Compound & System & Theory & Remark & Result \\
\hline
clean (110)-oriented RuAl surface & surface Ru atom (bonded to 6 Al and 4 Ru, and to 2 C and Ru of the adsorbate; 0.3 Å above the adsorbate-free surface's top heavy atom; one of 2 alike) beside intact adsorbed (2,4-dimethylpentadienyl)(ethylcyclopentadienyl)ruthenium, areal coverage of 1.00 per square nanometer & RPBE ΔSCF on r2SCAN+rVV10 geometries & its lab check passed, but had no case like this; partly dissociated, with a bond stretched by over 18% & core-level Ru 3d5/2 binding-energy shift (relative to the substrate's own line) 0.52 eV \\
bare Ru(0001) & Ru atom (in C5H5Ru; bonded to 5 C, and to 3 Ru of the surface) of the adsorbed product of the step RuCp2 → Ru(C5H5)* + C5H5*, coverage 0.99 per nm² & PBEsol ΔSCF on r2SCAN+rVV10 geometries & not checked against measurements; the product may have lower forms; less sure for a transition metal in a compound & core-level Ru 3d5/2 binding-energy shift (relative to Ru bonded to 10 C in gaseous RuCp2, after adding the adsorbate-free surface's work function) -0.75 eV \\